First-principles data

| formula | system | method | remark | result |
|---|---|---|---|---|
| dissociation step *CF$_{3}$C(O)$_{2}$CHC(CF$_{3}$)O → *CHC(CF$_{3}$)O + *CF$_{3}$C(O)O on the (111) facet of Cu | - | RPBE//rev-vdW-DF2 | not checked against measurements | ΔE$_{r}$ (each adsorbed species calculated separately) -1.10 eV |
| OH-terminated amorphous SiO$_{2}$ (4.1 OH nm⁻²) | reaction [CH2O3S]H* + RuO4 → [CH2O3S]ORuO2(OH)* at a full inhibitor layer of methanesulfonic acid (bound by MeSO3H + OH* → CH3SO3* + H2O; 3.4 per nm²), 1.45 nm² cell | optB88-vdW//r2SCAN+rVV10 | not checked against measurements; one patch of a glass that a learned potential made; the slab has a lower form | reaction energy with the products still adsorbed, referenced to the separated reactants -1.01 eV |